First-principles data

Crystal  Symmetry  System  Functional  Remark  Result
LaLuP2  R-3m, No. 166  -  r2SCAN  -  lattice parameter along the a axis 4.103 angstrom; unit cell dimension c 20.07 angstrom; crystal density 6.400 g/cc; mean nearest-neighbor separation 2.863 angstrom
Zr3Ru4Ge4  Immm  -  EV93  -  mean density of states in a window of roughly ±0.4 eV centred on E_F 0.688 states/eV per atom
ludlockite PbFe4As10O22  -  biaxial ε_∥ = -1%, (001) plane  r2SCAN  not the ground state  max. atomic spin moment m_s 4.083 μB
ZrFeNi6  P4/mmm, No. 123  -  HISS  -  mean density of states in a window of roughly ±0.2 eV centred on E_F 0.294 states/eV per atom; degree of spin polarisation around E_F 13.77 %; max. atomic spin moment m_s 3.660 μB